DFT results

Co4InTi5 (P4/mmm, #123) | r2SCAN | bare intraband plasma frequency ħω_p: 3.17 eV | lowest bare plasma energy over all polarisations: 2.51 eV | energy of the lowest plasmon mode: 14.94 eV | solar-weighted absorptance of an optically thick sample: 47 % | T_lum (film thickness 10 nm): 21 % | spectral width of the hyperbolic regime: 0.00 eV
Mg2Zn17 (R-3m) | r2SCAN | bare intraband plasma frequency ħω_p: 6.19 eV | lowest bare plasma energy over all polarisations: 6.00 eV | energy of the lowest plasmon mode: 12.04 eV | −ε1/ε2 at 633 nm: 0.83 | solar-weighted absorptance of an optically thick sample: 20 % | T_lum (film thickness 10 nm): 10 %
La2Rh3ZnP4 (P-4m2) | r2SCAN | bare intraband plasma frequency ħω_p: 4.07 eV | lowest bare plasma energy over all polarisations: 2.50 eV | energy of the lowest plasmon mode: 16.56 eV | solar-weighted absorptance of an optically thick sample: 49 % | T_lum (film thickness 10 nm): 36 % | spectral width of the hyperbolic regime: 0.00 eV
Au8Ge2Mg (C2/m, #12) | r2SCAN | bare intraband plasma frequency ħω_p: 5.15 eV | lowest bare plasma energy over all polarisations: 4.68 eV | −ε1/ε2 at 633 nm: 0.99 | solar-weighted absorptance of an optically thick sample: 25 % | T_lum (film thickness 10 nm): 23 % | spectral width of the hyperbolic regime: 0.00 eV